DFT-r2SCAN predicts that a Ga atom (bonded to 4 O; 2.55 Å from the defect) at interstitial H (charge -1; as a hydroxyl; nearest metals Zn at 2.4 Å, Ga at 2.4 Å, Ga at 2.5 Å, In at 2.7 Å and Zn at 2.7 Å) in amorphous phase of InGaZnO4 (270 K/ps quench) (remark: such values missed their lab check; a learned potential made the glass; the structure isn't a minimum in HSE06; it may ionize in a larger cell; metals trap two of the electrons, and in HSE06 such forms are almost never as stable as charge +1) has a NQCC C_Q for Ga-71 of 16.8 MHz and a quadrupole asymmetry parameter η of 0.64.